According to rev-vdW-DF2, the reaction Ru(PhEt)(chd)* → Ru(chd)* + PhEt* on Ru(0001) precovered with 5.0 O per nm² (1.59 nm² cell, PhEt: ethylbenzene, chd: 1,3-cyclohexadiene) (remark: DFT didn't follow the whole path; the saddle is mainly another motion than the bond's breaking) has a Ru-C distance in the transition state (breaking bond) of 2.16 Å, a magnitude of the transition state's imaginary frequency (rigid slab) of 38 cm-1, a net Bader charge on the adsorbate in the transition state of 0.12 e and a zero-point correction to the forward barrier of -0.10 eV.